DFT results

When a substitutional nitrogen impurity complexed with a substitutional gold impurity in diamond cubic Si (charge -1, Cs symmetry, local vibrational mode: the 2nd highest of 2) is calculated with r2SCAN, the Δω$_{harm}$ (¹⁴N → ¹⁵N at the defect N) is -17.2 cm^-1 and the ²⁸Si→³⁰Si isotope shift of the harmonic frequency for one Si atom 1.84 Å from the defect's N is -2.6 cm^-1.